{"formula": "AuNb2Te4", "sg": "P3m1", "xc": "r²SCAN+rVV10", "net magnetisation M of the isolated layer [μB per formula unit]": 0.50, "layer thickness d (between outermost atomic centres) [Å]": 11.40, "layer strain upon isolation from the bulk [%]": 0.3, "interlayer d-spacing of the bulk [Å]": 14.77, "min. interlayer contact length [Å]": 3.98}
{"formula": "Y3Ni7B2", "sg": "P63/mmc", "case": "neutral B vacancy, site 2b at 0 0 0.25, B-rich", "xc": "r2SCAN", "formation energy E_f [eV]": 1.1}
{"formula": "(10-10) AlB2-type ScB2 surface", "sg": "P6/mmm", "case": "top layer Sc, then B", "xc": "r2SCAN", "work function Φ [eV]": 2.7, "experiment": "ScB2 (P6/mmm): work function 2.9 eV (Richardson constant 4.6, thermionic emission)"}
{"formula": "HfSiO4", "sg": "I41/amd", "case": "F_i defect", "xc": "r²SCAN with HSE06 band edges", "remark": "further charges may be stable", "(0/1−) CTL above the VBM [eV]": 2.35, "(0/1−) CTL below the CBM [eV]": 4.89}
{"formula": "ScSbTe3", "sg": "Pnma", "case": "v_Te defect, 4c position, (x, y, z) = (0.29, 0.25, 0.21)", "xc": "HSE06", "remark": "further charges may be stable", "(2+/0) CTL above the VBM [eV]": 0.31, "(2+/0) CTL below the CBM [eV]": 0.84, "(0/1−) CTL above the VBM [eV]": 0.56, "(0/1−) CTL below the CBM [eV]": 0.59, "(1−/2−) CTL above the VBM [eV]": 0.84, "(1−/2−) CTL below the CBM [eV]": 0.31}
{"formula": "In0.873Sb0.127P", "sg": "F-43m", "case": "random alloy", "xc": "r²SCAN+rVV10", "ΔH_f [eV/atom]": -0.2}
{"formula": "WZ GaAs", "case": "substitutional vanadium impurity at the gallium site", "xc": "r²SCAN with HSE06 band edges", "ZPL (h⁺ capture at q = -1) [eV]": 1.14, "relaxation energy for hole capture in charge state -1 [eV]": 0.13, "mean energy of the phonons coupled to hole capture by a centre of charge -1 [meV]": 19, "HR factor S, lower limit (h⁺ capture, charge state -1)": 6.7, "crossing-point barrier for nonradiative multiphonon hole capture by the center in charge state -1 [eV]": 1.99, "peak photon energy emitted if hole capture by the -1 charge state is radiative [eV]": 1.01}
{"formula": "(10-10) TaNbGaC surface", "sg": "P63mc", "case": "top layer Ga (out of TaNbGa), then TaNb (out of TaNbGa) and 2 C", "xc": "r2SCAN", "work function Φ [eV]": 4.0}